Computed values

* fluorine-terminated m-HfO2(-111) with a F surface density of 18.3 nm⁻², ligand transfer F* + TiCl4 → Cl* + TiFCl3, which hands Cl to a top Hf atom (originally bonded to 5 F and 3 O), lateral cell area of 1.31 nm²: r²SCAN+rVV10 (remark: the ligand ends on another atom; the starting site has a lower form; the surface is metastable, as it has a lower form) Cl-Hf distance in the product between the atoms that were meant to bond 4.22 Å